DFT results

Task: estimate the rev-vdW-DF2 result for TaCp(CO)4 adsorbed on Si-terminated TaSi2(10-12) (remark: the surface itself rearranges).
Answer: shortest bond from adsorbate Ta to surface Si 2.84 Å, shortest bond from adsorbate Ta to surface Ta 3.36 Å, shortest bond from adsorbate C to surface Si 1.97 Å, shortest bond from adsorbate C to surface Ta 2.23 Å, shortest bond from adsorbate O to surface Ta 1.99 Å and longest Ta-C bond length within the adsorbate 2.54 Å